{"compound": "cluster of 6 Au atoms on adsorbate-free Si(100) in the p(2×2) buckled-dimer reconstruction", "system": "unreacted adsorbed state", "method": "r²SCAN+rVV10", "remark": "this method missed its lab check; a larger cell may hold a lower, longer shape; rests on an intact structure that is metastable against reacting with the surface", "energy of the heaped or upright form less the flat-lying form [eV]": 0.96}
{"compound": "*Ru(CH2CHCHCH) → *Ru + *CH2CHCHCH on Ru(0001)", "method": "RPBE//rev-vdW-DF2", "remark": "this method puts whole depositions too far uphill", "reaction energy with each species adsorbed separately [eV]": -0.04}
{"compound": "AlNi3", "space_group": "Pm-3m", "system": "one Cl atom captured by the Al monovacancy, Cl adjacent to 12 Ni", "method": "RPBE on rescaled r²SCAN geometries", "remark": "not checked against measurements; run without spin, though r2SCAN would give the crystal moments; the small cell strains the interstitial, raising its energy", "vacancy trapping energy of interstitial chlorine neglecting zero-point energy (positive when trapping is favorable) [eV]": 3.45, "E_b(Cl–vacancy) for interstitial Cl (positive = bound, incl. r²SCAN ZPE) [eV]": 3.49}
{"compound": "rutile TiO2", "system": "substitutional Al on the Ti site neighboring the O vacancy, charge 0, spin 1/2, about C1 symmetry, nucleus: O with 2 Ti at 1.81 to 2.08 Å and 1 Al at 1.86 Å, 2.08 Å from the atom with the most spin", "method": "r²SCAN on HSE06 geometries", "nuclear quadrupole coupling constant of ¹⁷O [MHz]": 1.84, "Voronoi spin population of the atom [electrons]": 0.007}